First-principles data

formula; symmetry; method; remark; result
MgMo(OH)6; P1; r²SCAN+U+rVV10; the magnetic order is undecided; magnetic moment 0.1 μB per atom
Cr3Fe3GeAs2; P-62m; DFT (PBE); -; E_form -0.1 eV atom⁻¹
MnFe2GeO6; R3; hybrid DFT (HSE06); -; bandgap calculated with the HSE06 hybrid functional 2.48 eV
Mn2VF6; P4_2/mnm; DFT (r2SCAN); -; "calculated density 3.94 g/cm3; cohesion energy 4.76 eV atom⁻¹"